RPBE predicts that Al in fcc Rh at the Σ = 11 symmetric tilt boundary, GB plane (113), rotation axis [1-10] (Γ = 1/0.84 atoms/nm²) (remark: the same calculation in r2SCAN missed its lab check) has a solute segregation energy to the lowest-energy site from a substitutional site in bulk Rh (negative if bound) of -0.10 eV.